Computed values

Crystal & Symmetry & Case & Functional & Remark & Theoretical E_gap [eV] & measured \\
\hline
Ca2Cu3 & - & (10-10) film, about 11 Å thick & HSE & - & 0.00 & - \\
RbBeCl3 & No. 36 & - & GGA-PBEsol & - & 5.32 & - \\
PbSnS2 & No. 164 & (10-10) facet, slab thickness = 8.3 Å & HISS & doubtful: the cells may differ in a second way, such as a distortion that only some of them made, so their differences needn't come from the stated change & 0.87 & bulk PbSnS2 (Pnma): optical gap = 1.05 eV \\
Ta5Ru & No. 123 & (110) facet, slab thickness = 4.5 Å & HSE & - & 0.00 & - \\
CaMg2Zn9 & No. 12 & (100) facet, slab thickness = 4.2 Å & HSEsol & - & 0.00 & - \\
RbIF & - & (101)-oriented slab, slab thickness of about 8 Å, indexed in the ordered cell, Rb atoms nearest the surface replaced with Na & HSE & - & 2.51 & - \\
WAu5Pd2 & Fmmm & - & TM & - & 0.00 & - \\
K2CdSbH & No. 11 & (010) facet, slab thickness = 7.2 Å & HSEsol & - & 1.83 & - \\
La3Pt4Ge2 & C2/m & (110) surface, 8.0 Å film & r²SCAN+SOC & - & 0.00 & - \\
Pt2Au3Ag2 & C2/m & (001) surface, 17.0 Å film & HSE03 & - & 0.00 & - \\
PtIn5 & I4/mcm & (100) surface, 7.0 Å film & HISS & - & 0.00 & - \\
Y3Cu2 & No. 65 & - & MS0 & - & 0.00 & - \\
BaMnRhP2 & I-4m2 & (100) surface, 7.8 Å film & PBEsol+DMFT & - & 0.00 & - \\
Sr2Cu2HfSe5 & No. 12 & (010) facet, slab thickness = 4.0 Å & GGA-PBEsol & - & 1.88 & - \\
Hf2Ta2CN3 & No. 164 & (11-20) facet, slab thickness = 7.7 Å & HISS & - & 0.00 & - \\
cubic LiI & - & (110) facet, slab thickness = 10.5 Å & GW (G0W0@r²SCAN) & - & 6.16 & bulk LiI (Fm-3m): band gap = 6.0 eV \\
Bi4P4TeS3 & No. 6 & - & HSE & - & 0.00 & - \\
La3Pt2Ge2 & No. 71 & - & HSE & - & 0.00 & - \\
MnIr4 & No. 87 & (001) facet, slab thickness = 5.7 Å & HSE & not the ground state & 0.00 & - \\
MoBr2Cl2 & No. 12 & - & MS2 & - & 0.00 & - \\
NbNi2Te2Se & No. 11 & isolated sheet, 2-layer stack & HSE06+D3(BJ) & - & 0.00 & - \\
Cu2CdIn2Se5 & No. 8 & - & HSE12 & - & 0.91 & - \\
ErSeI & Pmmn & - & rVV10 & not the ground state; doubtful: the cells may be in different spin or electronic states, so their differences needn't come from the stated change & 0.00 & - \\
SrMgZn2Si2 & C2/m & - & HSE & - & 0.00 & - \\
Cu2GeSSe2 & No. 36 & (100) facet, slab thickness = 17.3 Å & HSE & - & 1.36 & - \\
FrAsH & No. 12 & (010) facet, slab thickness = 11.5 Å & HSE & - & 0.62 & - \\
ZrTiAg & I4mm & (100) surface, 9.3 Å film & GGA-PBEsol & - & 0.00 & - \\
MgSc4Al5 & P4/mmm & (101) surface, 12.5 Å film & LDA & - & 0.00 & - \\
CuInSTe & No. 9 & - & HSE & - & 1.11 & - \\
CoPt3 & No. 139 & (100) facet, slab thickness = 7.6 Å & r²SCAN & - & 0.00 & - \\
InAlAsSb & No. 31 & (110) facet, slab thickness = 7.5 Å & HSE & - & 1.76 & - \\
Fe4CoPdNi2 & No. 107 & (100) facet, slab thickness = 9.0 Å & r²SCAN & - & 0.00 & - \\